At the r2SCAN meta-GGA level, indium bismuthide (space group P4/nmm) (shear strain of +1.5% between the [100] and [001] directions) (remark: doubtful: it relaxed to a cell whose proportions differ from the given one's by over 8%) shows a density of states within about 0.2 eV of the Fermi level of 0.246 states/eV per atom, a mean Fermi velocity of 6.466 10⁵ m/s, an energy relative to the unstrained cell of 0.472 meV/atom and a shear stress of 0.305 GPa.
According to DFT (PBEsol), Cu2STe (space group P-4m2) (+0.8% (100) biaxial strain) has a density of states within about 0.2 eV of the Fermi level of 0.611 states/eV per atom, a mean Fermi velocity of 4.775 10⁵ m/s, a Drude plasma energy (mean over directions) of 4.814 eV, a resistivity times mean free path, ρλ (mean over directions) of 12.69 10⁻¹⁶ Ω m², an energy relative to the unstrained cell of 0.813 meV/atom and a mean in-plane stress, positive in tension of 0.676 GPa.
According to BEEF-vdW, HfMo5 (space group P4/mmm) has a density of states within about 0.2 eV of the Fermi level of 0.556 states/eV per atom.
At the r2SCAN meta-GGA level, ZrAuZn4 (space group P6/mmm) (-0.8% (11-20) biaxial strain) shows a density of states within about 0.2 eV of the Fermi level of 0.375 states/eV per atom, an energy relative to the unstrained cell of 1.433 meV/atom and a mean in-plane stress, positive in tension of -1.856 GPa.
At the WC level, ScMnRhPt (space group F-43m) shows a density of states within about 0.2 eV of the Fermi level of 0.471 states/eV per atom, a mean Fermi velocity of 4.359 10⁵ m/s, a spin polarisation near the Fermi level of -25.13 % and a largest spin moment on one atom of 3.909 μB.
At the HSE06 hybrid DFT level, AuPd2Sn (space group P3m1) shows a density of states within about 0.2 eV of the Fermi level of 0.347 states/eV per atom and a mean Fermi velocity of 6.468 10⁵ m/s.
At the DFT (PBEsol) level, Al2P (space group P-3m1) shows a density of states within about 0.2 eV of the Fermi level of 0.387 states/eV per atom.
According to HSE06 hybrid DFT, Ti3In (space group I4/mmm) (+2% strain applied along the [001] axis) has a density of states within about 0.2 eV of the Fermi level of 0.536 states/eV per atom, a mean Fermi velocity of 4.066 10⁵ m/s, an energy relative to the unstrained cell of 3.891 meV/atom and a uniaxial stress, positive in tension of 3.640 GPa.
At the HISS level, Hf2Cr3Mn (space group R-3m) shows a density of states within about 0.2 eV of the Fermi level of 0.354 states/eV per atom.
According to HISS+SOC, Ti2SiGe3 (space group Amm2) has a density of states within about 0.2 eV of the Fermi level of 0.489 states/eV per atom.
According to DFT-LDA, Mn3Ge (space group I4/mmm) (-0.5% (100) biaxial strain) (remark: not the ground state) has a density of states within about 0.2 eV of the Fermi level of 1.114 states/eV per atom, a mean Fermi velocity of 2.151 10⁵ m/s, a spin polarisation near the Fermi level of 8.47 % and a largest spin moment on one atom of 1.464 μB. When unstrained Mn3Ge (D0_22, I4/mmm) is measured, the ordered moment is 1.9 μB (for Mn, 298 K, composition Mn3.4Ge, site II).
At the AM05 level, ScAg (space group Cmcm) shows a density of states within about 0.2 eV of the Fermi level of 0.827 states/eV per atom and a mean Fermi velocity of 2.460 10⁵ m/s.